Cs3Au2I (#15) by HSE06 => length of lattice vector a 9.307 angstrom, unit cell dimension b 16.14 angstrom, unit cell dimension c 9.300 angstrom, ρ 4.637 g/cm3, ⟨dNN⟩ 3.755 angstrom, lattice parameter β (conventional cell) 109.4 deg